According to r2SCAN, Au5AgSb in P4/mmm (-3% biaxial strain in the (100) plane) has a DOS near EF (about ±0.2 eV) of 0.359 states/eV per atom, a ΔE vs. the undeformed cell of 8.653 meV/atom and a mean in-plane normal stress in the tension-positive convention of -2.646 GPa.

According to rVV10, Rh5Cu in P-3m1 has a DOS near EF (about ±0.2 eV) of 1.335 states/eV per atom.

According to HSE06, YbNi₂As₂ in I4/mmm, No. 139 (+2% biaxial strain in the (100) plane, other dimensions held) has a DOS near EF (about ±0.2 eV) of 0.361 states/eV per atom, a ΔE vs. the undeformed cell of 10.05 meV/atom and a mean in-plane normal stress in the tension-positive convention of 4.519 GPa.

According to PBEsol+SOC, ZrNbGe₂ in P6̄m2, No. 187 (at 5 GPa) has a DOS near EF (about ±0.2 eV) of 0.531 states/eV per atom.

At the LDA level, Zn₂GaAl in C2/m, No. 12 (-1.2% biaxial strain in the (001) plane) (remark: doubtful: the k-mesh, or the interpolation on it, may be too coarse) shows a DOS near EF (about ±0.2 eV) of 0.274 states/eV per atom and a ⟨vF⟩ of 14.21 10⁵ m/s.

According to HSEsol, HfNi₂Ru₄Zn in Amm2, No. 38 has a DOS near EF (about ±0.2 eV) of 0.615 states/eV per atom.

At the HSE06 level, In₃S₄ in Cmmm, No. 65 (-2% uniaxial strain along [010]) shows a DOS near EF (about ±0.2 eV) of 0.118 states/eV per atom.

According to MS-PBEl, Mg2Fe3Ga in R-3m has a DOS near EF (about ±0.2 eV) of 0.771 states/eV per atom, a spin polarisation near the Fermi level of -51.01 % and a maximum site-projected spin moment of 2.401 μ_B.